DFT results

When NaLuCu2P2 (P-3m1) is calculated with r2SCAN, the Lu 5d partial density of states at the Fermi level per eV per Lu atom is 0.27, the Lu 4f partial density of states at the Fermi level per eV per Lu atom is 0.001, the Cu 3d partial density of states at the Fermi level per eV per Cu atom is 0.041 and the P 3p partial density of states at the Fermi level per eV per P atom is 0.094.